Calculated properties

According to r2SCAN with HSE06 band edges, Nb3Al/HfSiO4 (remark: a learned potential made the glass; doubtful) has a hole barrier of 4.799 eV.
According to r2SCAN with HSE06 band edges, crystalline Cr3Ir on amorphous Al2O3 (remark: a learned potential made the glass; doubtful) has a hole barrier of 3.85 eV.
According to r2SCAN with HSE06 band edges, crystalline HfN/HfSiO4, with 4.5 O/nm² at the interface (remark: a learned potential made the glass; doubtful) has a hole barrier of 4.605 eV.
According to r2SCAN with HSE06 band edges, crystalline MoZrC2/HfSiO4 (remark: a learned potential made the glass; doubtful) has a hole barrier of 4.383 eV.
At the r2SCAN with HSE06 band edges level, largely disordered Zr3Rh/Al2O3, with 4.5 O/nm² at the interface (remark: a learned potential made the glass; doubtful) shows a hole barrier of 5.214 eV.
At the r2SCAN with hybrid band edges level, amorphous Al2Ti2O7 on GaN (remark: a learned potential made the glass) shows a hole barrier of 1.243 eV.
According to r2SCAN with HSE06 band edges, IrV/Al2O3 (remark: a learned potential made the glass; doubtful) has a hole barrier of 4.132 eV.
At the r2SCAN with hybrid band edges level, amorphous Al0.9Sm0.1O1.5 on GaN (remark: a learned potential made the glass; 4f levels left out) shows a hole barrier of 1.466 eV.
According to r2SCAN with HSE06 band edges, crystalline MoNbC2 on amorphous HfSiO4 with 2 O/nm² between them (remark: a learned potential made the glass; doubtful) has a hole barrier of 2.97 eV.
According to r2SCAN with HSE06 band edges, Cr3Mo/SiO2 (remark: a learned potential made the glass; doubtful) has a hole barrier of 5.325 eV.
According to r2SCAN with HSE06 band edges, largely disordered Ba/ZrO2, with 4.5 O/nm² at the interface (remark: a learned potential made the glass; doubtful) has a hole barrier of 4.444 eV.
According to r2SCAN with HSE06 band edges, crystalline Mo3TaN4 on amorphous HfO2 with 7 O/nm² between them (remark: a learned potential made the glass; doubtful) has a hole barrier of 2.599 eV.